DFT results

NiCu3 (Pmmn), (001) surface, 4.3 Å film / HSE12s (remark: doubtful: it includes the strain energy of another functional's geometry) / surface formation energy 1.37 J/m2